Computed values

- the aqueous conversion of [Bi(C2H6NO)(C2H8NO)(H2O)4]³⁺ (distorted pentagonal bipyramidal, singlet, ligand bound by 1 alcohol O, 1 alcohol OH and 1 amine N, protonated at amine N and coordinated alcohol O) to [Bi(C2H7NO)(C2H8NO)(OH)(H2O)4]³⁺ (pentagonal bipyramidal, singlet, ligand bound by 1 alcohol O and 1 alcohol OH, protonated at amine N ×2 and coordinated alcohol O), balanced by liquid water; ligand, in any protonation state: ethanolamine: LC-ωPBE-D3(BJ)/SMD//B3LYP-D4 with no outer waters (remark: not checked against measurements) standard Gibbs free energy change at 25 °C 22.3 kJ/mol
- 2H-Se₂W (P6₃/mmc), Se vacancy defect adjacent to Se-site O (VSe–OSe), 2H polytype, at the measured lattice, charge 0, C3v symmetry, local vibrational mode: the highest of 2: DFT (r2SCAN) change in harmonic vibrational frequency upon ¹⁸O labeling of the ¹⁶O atom of the defect -30.2 1/cm
- precursor complex in the gas-phase ligand metathesis of Sc(CH₃)₂Cl with Al(CH₃)₃ giving Sc(CH₃)₃ and Al(CH₃)₂Cl, singlet: PW6B95-D3(BJ)//ωB97X-D3(BJ) (remark: not checked against measurements) H_rel (298 K, separated reactants as zero) -173.9 kJ/mol
- bare Mo(110), reaction CCTBA → CO* + C11H10Co2O5* (dissociative adsorption), 1.12 nm² cell: r2SCAN+rVV10 (remark: the saddle may be that of another motion) net charge of the reacting Mo atom from Bader analysis of the transition state 0.56 e, net charge of the reacting Co atom from Bader analysis of the transition state 0.41 e, net charge of the reacting C atom from Bader analysis of the transition state 0.11 e
- the gas-phase reaction Ru(allyl)2(CO)2 → Ru(allyl)(CO)2 + allyl: a collision-limit estimate on CCSD(T)//PBE0-D3(BJ) (remark: not checked against measurements; the program warned about an electronic state) upper limit of log10 k∞ (k∞ in s⁻¹) at 400 °C 0.3
- the fourth transition state in the aqueous cleavage of the Si-Ge bond of Si(OH)F2-GeH3 (a cluster model of SiGe) by HF2⁻, 3 further explicit waters, etchant at 1 mol/L, associative path; at this point: H transfer: ωB97M-V/SMD//B3LYP-D4 q_IAO(central Si) 2.08 e, intrinsic atomic orbital (IAO) charge of the departing germanium -0.37 e
- bare Ru(0001), band of the antisymmetric Ru-C stretch of CH2 bonded to three Ru (the lower in wavenumber of 2 such; one mode per cell) at the reacting site after the step Me* → CH2* + H* (earlier: Me is adsorbed alone), 1.0 nm² cell: r2SCAN+rVV10 (remark: not checked against measurements; the product may have lower forms) IR intensity per cell from the dynamic dipole normal to the surface 0.2 km/mol
- freestanding (110)-oriented rutile TiO₂ (P42/mnm) film 6 cation layers thick, 2×1 cell, bare, doped with 1 Ca for Ti and 1 O vacancy per 38 Å² cell, dopants in the middle layers: one-shot HSE06 on r2SCAN+rVV10 orbitals and geometries (remark: not checked against measurements; one-shot gaps come out too wide in this compound; the k-mesh can miss a band edge) electron affinity (E_vac − EC), higher-E_vac face 4.69 eV, electron affinity (E_vac − EC), lower-E_vac surface 4.32 eV, calculated band-gap energy (counting any surface states) 3.77 eV
- ZrSiO4 (I41/amd), La on Zr's site next to interstitial H, charge 0, C1 symmetry: RPBE at r2SCAN's lattice H–O bond length at the defect (96-site supercell, single k-point) 1.009 Å, d(H···O) to the closest acceptor faced by the defect H (96-site supercell, 1 k-point) 1.737 Å
- the aqueous cleavage of the Y-O bond of Y(OH)2(H2O)-OY(OH)2(H2O) (a cluster model of Y2O3) by H3PO4, 3 further explicit waters, etchant at 1 mol/L, an alternative to the lowest path found, a path on which the metal first binds the new group: PBE0-D3(BJ)/SMD//B3LYP-D4 (remark: this method missed its lab check; the metal has fewer neighbors than in many solids, so may react far more easily than its film; the metal may hold too few waters; ωB97M-V's barriers on metals are below measured ones; forms with a further bridge, which can be much lower, were left out) maximum Gibbs energy rise from the reactants or any minimum to a later transition state at 25 °C 54.8 kJ/mol
- LaF3(0001), ligand transfer F* + MoO2Cl2 → Cl* + MoO2FCl, which hands Cl to a top La atom (originally bonded to 9 F), 1.33 nm² cell: RPBE//r2SCAN+rVV10 (remark: not checked against measurements; other bonds change too) ΔE from the most strongly bound state found to the isolated products 0.04 eV
- Ge(100)-(2×1), with one OH and one H on each dimer, and every OH on the same side of the row, reaction O-H* + InMe3 → O-InMe2* + CH4 (first ligand exchange), 1.28 nm² cell: ωB97M-V//r2SCAN+rVV10 (remark: r2SCAN+rVV10 missed its lab check on barriers) activation barrier relative to the adsorbed state 1.03 eV, energy of the transition state above the separated reactants -0.08 eV, energy barrier of the reverse surface reaction, from adsorbed products 1.74 eV, overall activation energy, largest rise from any state to a later one, with desorption included 1.03 eV
- bare a-Al₂O₃, surface Al atom (bonded to 3 O, and to C of the adsorbate; 0.1 Å below the adsorbate-free surface's top heavy atom) beside intact adsorbed AlMe3, coverage 0.90 per nm²: HSE06 ΔSCF on r2SCAN+rVV10 geometries (remark: its lab check passed, but had no case like this; one small patch, and a learned potential made the glass; its calibration, in a metal, may not carry over; at best metastable, as a reacted form is lower) Al 2p3/2 core ionization energy (relative to the vacuum level of the surface with no adsorbate, calibrated using one experimental peak) 79.48 eV
- amorphous In-Ga-Zn oxide (In:Ga:Zn = 1:4:1), O atom (bonded to 2 In and 2 Ga; 3.70 Å from the defect) at interstitial H (charge -1; as H on metal; nearest metals Ga at 1.6 Å, Zn at 1.8 Å, Ga at 2.8 Å, Ga at 2.9 Å and Ga at 3.0 Å): DFT (r2SCAN) (remark: not checked against measurements; a learned potential made the glass; usually not the lowest form at this charge; without the cell's charged background, about 0.2 eV higher per unit of positive charge; with the core hole its sign may differ) initial-state chemical shift of the O 1s binding energy from its mean in the defect-free film -0.27 eV, O 1s BE shift (initial state only, same atom, defective minus pristine) -0.11 eV
- adsorbate-free RuO₂(110), ordered monolayer of the carboxylic acid C9H18O2 (R-COOH → RCOO* + H*, R = octyl, H* on a surface anion), 3.4 molecules per nm², 2 per cell: BEEF-vdW on rev-vdW-DF2 geometries (remark: not checked against measurements; r2SCAN+rVV10's magnetism here may be an artefact) work function Φ of the uncoated substrate 5.79 eV
- Si(OEt)4 adsorbed on GaN(0001), with NH2 on three in four of the top Ga atoms and NH3 on the rest, coverage 0.95 per nm², intact: RPBE-D3//r2SCAN+rVV10 (remark: not checked against measurements; the slab has an unscreened polarization field) energy of adsorption, negative when adsorption is favorable -0.85 eV